First-principles data

Within DFT-HSE06, N on O's site next to a vacancy of In in bixbyite In2O3 (space group Ia-3) (on the In site with 6 O neighbours at a mean 2.19 Å, net spin 1 μB at charge +1 and 2 μB at charge 0, in a metastable form at charge +1) (remark: one charge is never the lowest (negative U); such barriers missed their lab check, and real ones can be far lower) is found to have an electron capture barrier E<sub>b</sub> (classical, CCD, initial charge state q = +1) of 0.11 eV. The reaction 1/2 Cl2(g) → Cl(surface) on clean Si<sub>0.5</sub>Ge<sub>0.5</sub>(100)-p(2×2) with asymmetric dimers after uptake of 3.3 Cl/nm² (in-plane supercell area: 1.23 nm2) was studied in rev-vdW-DF2//r²SCAN+rVV10 (remark: r2SCAN+rVV10 missed its lab check on metals; one random arrangement of the alloy), where its integral reaction energy at this coverage, averaged from zero coverage equals -2.38 eV and its mean reaction energy between 1.6 nm⁻² and this coverage equals -2.44 eV. A C atom (in C4H10In; bonded to 3 H and C; one of 2 alike) of the adsorbed product of the step O-H* + InEt3 → O-InEt2* + C2H6 on hydroxylated wurtzite ZnO(0001), with 5.6 bridging OH per nm² (coverage 0.92 per nm²) was studied in r²SCAN on r²SCAN+rVV10 geometries (remark: the slab has an unscreened polarization field; the product may have lower forms), where its Bader charge on C in the ground state equals 0.12 e, its final-state Bader charge of C, including the core-hole charge equals -1.11 e, its Bader electron gain ΔN of the adsorbate in response to core ionization (overestimates the transferred charge) equals 0.11 and its range of initial-state C 1s core-level shifts among like atoms (max − min) equals 0.09 eV. Within rev-vdW-DF2, SiCl<sub>3</sub>F adsorbed on Si-terminated ZrSi<sub>2</sub>(021) (axes c < a < b) is found to have a ΔZPE of adsorption of 0.02 eV, a Bader net charge Q<sub>ads</sub> of -0.06 e, an adsorbate-induced work function change, one adsorbate per 0.92 nm² of 0.10 eV and an ω<sub>max</sub> of the adsorbate (harmonic) of 899 1/cm.